Sc₂Sn₃N₄ (space group R3̄m) was studied in r²SCAN+rVV10, where its formation energy equals -0.81 eV per atom.
Within r²SCAN, Y₂Tc₂O₇ (space group Fd3̄m) is found to have a bulk modulus of 202 GPa.
Within r²SCAN, Sr₂Y₂O₅ (space group P1̄) is found to have a density of 4.69 g/cm³, an energy above competing phases of 100 meV/atom and a cohesive energy of 6.27 eV/atom.
Within r²SCAN, CaTiC (space group P3̄m1) (remark: the magnetic order is undecided) is found to have a largest atomic moment of 0.09 μB, a magnetisation of 0.06 T and a size of the spin polarisation at Fermi level of 1 %.
RhInSb₂ (space group P1) was studied in r²SCAN+rVV10, where its volume equals 24.4 Å³ per atom.
V₃AsO₈ (space group P4̄2₁m) was studied in r²SCAN+U, where its net magnetic moment equals 0.07 μB per atom.
Na4WSe4S (space group P21/c) was studied in r²SCAN, where its net magnetic moment equals 0.00 μB per atom.
Within r²SCAN+U, FeZrO₄ (space group Pc) is found to have a density of 4.99 g/cm³ and an energy above competing phases of 85 meV/atom.